Calculated properties

| compound | system | method | remark | common logarithm of the reaction probability per surface collision from the gas phase at 300 °C, layer blocking not included |
|---|---|---|---|---|
| reaction MoCp(CO)2(NO)* → Mo(CO)2(NO)* + (Cp)* on Mo(110) precovered with 11.4 O per nm² | surface cell area 1.75 nm² | harmonic transition-state theory on rev-vdW-DF2 | this method missed its lab check on clean surfaces' barriers; the layer has a lower arrangement that the search missed; the layer rearranges into a higher form than its reference, and a lower one may exist; may be too fast, as any rise to the separated fragments isn't counted | -10.6 |